First-principles data

Task: estimate the r²SCAN+rVV10 result for a freestanding HfO$_2$ membrane with (011) faces and 8 cation layers, derived from the antipolar orthorhombic Pbca polymorph (indexed on a 10.0 × 5.2 × 5.0 Å cell, with 3 H2O taken up on each face per 72 Å² cell) (remark: not checked against measurements).
Answer: surface excess stress parallel to the cell edge of length 7.25 Å (positive values indicate tension) 2.26 N/m, surface stress component perpendicular to the 7.25 Å axis (positive in tension) -0.72 N/m and absolute value of the shear surface stress τ$_{xy}$ with x parallel to the 7.25 Å lattice vector 0.36 N/m